r²SCAN predicts that Sc on the Al sublattice at the Σ5 (210)[001] symmetric tilt GB of Cu3Au-type Al3Sc (substitutional at Al, d = 2.9 Å from the GB plane, antisite coverage 1 per 1.12 nm²) (remark: not checked against measurements) has a segregation energy relative to a substitutional site in bulk Al3Sc (negative = favorable segregation) of -0.58 eV.